DFT results

1. fluorite-type SiO2 in Fm-3m: PBEsol+D3(BJ) (remark: doubtful: it includes the strain energy of another functional's geometry) relative energy E_rel (reference: P3121 structure) 1070 meV per atom